rev-vdW-DF2 predicts that atomic hydrogen adsorbed on rhodium (111) with CH2CHCH2 preadsorbed at 2.0 per nm² (simulation cell of 1.01 nm² in the surface plane) has a nearest-neighbour H_ads–Rh_surf distance of 1.83 Å.